Computed values

We ran r²SCAN with HSE06 band edges on a titanium monovacancy (V_Ti) in CaHfTi₂O₇ (P1̄, no. 2) (Wyckoff 2i, at 0.08 0.48 0.25 in direct coordinates) and found that its charge-state transition level (4+/3+) referenced to the VBM is 0.57 eV, its charge-state transition level (4+/3+) under the CBM is 4.06 eV, its charge-state transition level (+/0) referenced to the VBM is 1.46 eV, its charge-state transition level (+/0) under the CBM is 3.17 eV, its charge-state transition level (0/3-) referenced to the VBM is 1.76 eV and its charge-state transition level (0/3-) under the CBM is 2.87 eV. When terbium substituting for sodium (Tb_Na) in Na₃Sn₂ClF₆ (R3̄c, no. 167) (direct coordinates 0 0 0.18, Wyckoff symbol 12c) is calculated with r²SCAN with HSE06 band edges (remark: further charges may be stable), the zero-phonon energy for hole capture at a centre of charge +1 is 2.61 eV, the Franck–Condon relaxation energy on hole trapping by the +1 charge state is 1.20 eV, the average phonon energy for hole capture in charge state +1 is 36 meV, the lower bound to the Huang-Rhys S factor for hole capture at a centre in charge state +1 is 33.7, the classical activation energy for non-radiative capture of a hole by the defect with charge +1 is 0.41 eV and the photoluminescence peak energy for radiative recombination of a valence-band hole with the defect in charge state +1 is 1.41 eV. We ran HSE on a gallium–molybdenum defect pair (Ga_In–Mo_In) in bixbyite indium sesquioxide and found that its net spin magnetic moment ms at defect charge +3 is 0 μB, its net spin magnetic moment ms at defect charge +2 is 1 μB and its net spin magnetic moment ms at defect charge +1 is 2 μB. We ran r²SCAN with HSE06 band edges on beryllium substituting for boron (Be_B) in Ba₈Al₁₀O₅(BO₃)₁₂ (P1̄, no. 2) (2i site at (0.32, 0.15, 0.09), under the growth conditions most favorable for the defect) (remark: further charges may be stable) and found that its formation energy in the +1 charge state with the Fermi level at the valence band maximum is 2.29 eV, its formation energy in the 0 charge state with the Fermi level at the valence band maximum is 1.81 eV and its formation energy in the -1 charge state with the Fermi level at the valence band maximum is 3.69 eV. When a Co₇Ni(110) slab (Fm3̄m, no. 225) (terminated by half a layer of Co over Co₃Ni) is calculated with r²SCAN, the direction-averaged surface stress (tensile positive) is 2.3 N/m. We ran r²SCAN+U on a Sr₃Mn₂O₈(011̄2) slab (R3̄m, no. 166) (terminated by O over Sr, O and Mn) and found that its displacement of surface oxygen atoms away from the middle of the slab is 0.19 Å. When a random alloy of CdS0.364Se0.636 (P63mc) is calculated with r²SCAN+rVV10, the E_f is -0.74 eV per atom. We ran r²SCAN on a Pd₃In(100) slab (Pm3̄m, no. 221) (terminated by 2 Pd over PdIn) and found that its work function Φ is 4.85 eV. We ran HSE on a CaLa₂Se₄(101) slab (I4̄2d, no. 122) (terminated by half a layer of La over Se and Ca, from the bulk band edges) and found that its valence band maximum below the vacuum level is 4.60 eV. We ran r²SCAN+rVV10 with HSE06 band edges on germanium substituting for boron (Ge_B) in boron thiophosphate (I222, no. 23) and found that its no. of unpaired e⁻ (charge +1) is 0.00, its no. of unpaired e⁻ (charge 0) is 1 and its no. of unpaired e⁻ (charge -1) is 0.00. We ran HSE on interstitial O in Li8PbO6 (R-3) and found that its charge-state transition level (+/0) referenced to the VBM is 0.89 eV, its charge-state transition level (+/0) under the CBM is 3.20 eV, its charge-state transition level (0/2-) referenced to the VBM is 3.21 eV and its charge-state transition level (0/2-) under the CBM is 0.87 eV. When boron substituting for silicon (B_Si) in 4H-carborundum (P6₃mc, no. 186) is calculated with HSE, the charge-state transition level (0/-) referenced to the VBM is 0.29 eV and the charge-state transition level (0/-) under the CBM is 2.85 eV. Experimentally, SiC (4H, P63mc) has a defect level above the valence band of 300 meV (for B, acceptor, shallowest site) and a defect level above the valence band of 647 meV, or 0.647 eV (for B, acceptor, hexagonal site, photoluminescence). When a La₃InTe₂(011) slab (Immm, no. 71) (terminated by half a layer of La over Te, La and In) is calculated with r²SCAN+rVV10, the work function Φ is 2.54 eV. When the (10-10) surface of SrBi2O6 (P63/mcm) (ending in half a plane of SrO2 over Bi, from the bulk band edges) is calculated with r²SCAN, the E_vac − E_CBM is 5.88 eV. We ran r²SCAN on a WFe₄Pt(110) slab (F4̄3m, no. 216) (terminated by half a layer of Fe over WFe₂Pt) and found that its average surface energy of the two slab faces is 2.53 J/m² and its mean direction-averaged surface stress (tensile positive) is 2.5 N/m. When a thulium monovacancy (V_Tm) in CsTmZnTe₃ (Cmcm, no. 63) (under the most favorable growth conditions for the defect) is calculated with r²SCAN+rVV10 with HSE06 band edges (remark: further charges may be stable), the formation energy in the +1 charge state with the Fermi level at the valence band maximum is 1.40 eV, the formation energy in the 0 charge state with the Fermi level at the valence band maximum is 2.08 eV, the formation energy in the -1 charge state with the Fermi level at the valence band maximum is 2.44 eV, the formation energy in the -2 charge state with the Fermi level at the valence band maximum is 3.09 eV and the formation energy in the -3 charge state with the Fermi level at the valence band maximum is 4.25 eV. We ran HSE on a Ba₂SrWO₆(0001) slab (R3̄, no. 148) (terminated by half a layer of Sr over Ba, from the bulk band edges) and found that its valence band maximum below the vacuum level is 4.08 eV. When vanadium substituting for magnesium in La₃MgAlS₇ (P6₃, no. 173) (under the most favorable growth conditions for the defect) is calculated with r²SCAN with HSE06 band edges (remark: further charges may be stable), the formation energy in the +3 charge state with the Fermi level at the valence band maximum is -1.70 eV, the formation energy in the +2 charge state with the Fermi level at the valence band maximum is -1.70 eV, the formation energy in the +1 charge state with the Fermi level at the valence band maximum is -1.23 eV, the formation energy in the 0 charge state with the Fermi level at the valence band maximum is 0.11 eV and the formation energy in the -1 charge state with the Fermi level at the valence band maximum is 3.73 eV. We ran r²SCAN+rVV10 with HSE06 band edges on Cl vacancy in Ca3AsCl3 (Pm-3m) (in the growth that favours it most) and found that its formation energy in the +1 charge state with the Fermi level at the valence band maximum is -0.80 eV, its formation energy in the 0 charge state with the Fermi level at the valence band maximum is 0.77 eV and its formation energy in the -1 charge state with the Fermi level at the valence band maximum is 3.54 eV. We ran HSE on a lead monovacancy (V_Pb) in lead zirconate titanate 50/50 (R3m, no. 160) (position 3a, x/a = 0, y/b = 0, z/c = 0) and found that its charge-state transition level (2+/+) referenced to the VBM is 0.48 eV, its charge-state transition level (2+/+) under the CBM is 3.43 eV, its charge-state transition level (+/2-) referenced to the VBM is 0.50 eV and its charge-state transition level (+/2-) under the CBM is 3.41 eV. When a gallium monovacancy (V_Ga) in ZnGa₄As₄S (R3m, no. 160) (position 3a, x/a = 0, y/b = 0, z/c = 0.4) is calculated with HSE, the charge-state transition level (2-/3-) referenced to the VBM is 0.84 eV and the charge-state transition level (2-/3-) under the CBM is 0.59 eV. We ran r²SCAN on a single strontium impurity atom in B2 FeCo (remark: it replaces Fe) and found that its ΔH_soln (at solute saturation) is 4.94 eV, its volume change ΔV is 15.7 Å³ per solute atom and its magnetic moment m of the solute is -0.1 μB. When a gallium monovacancy (V_Ga) in Cu₂InGaO₄ (P3̄m1, no. 164) (under the most favorable growth conditions for the defect) is calculated with r²SCAN with HSE06 band edges, the formation energy in the -3 charge state with the Fermi level at the valence band maximum is 6.70 eV. We ran r²SCAN with HSE06 band edges on a silicon monovacancy (V_Si) in thortveitite (scandium pyrosilicate) (C2/m, no. 12) (under the most favorable growth conditions for the defect) (remark: further charges may be stable) and found that its formation energy in the +2 charge state with the Fermi level at the valence band maximum is 2.67 eV, its formation energy in the +1 charge state with the Fermi level at the valence band maximum is 4.16 eV, its formation energy in the 0 charge state with the Fermi level at the valence band maximum is 6.56 eV, its formation energy in the -1 charge state with the Fermi level at the valence band maximum is 9.64 eV, its formation energy in the -2 charge state with the Fermi level at the valence band maximum is 12.61 eV and its formation energy in the -3 charge state with the Fermi level at the valence band maximum is 15.88 eV.